- In3Ga8Sn [R3m]: r2SCAN average partial charge on indium by Bader partitioning 0.22 e, average partial charge on gallium by Bader partitioning -0.09 e, average partial charge on tin by Bader partitioning 0.10 e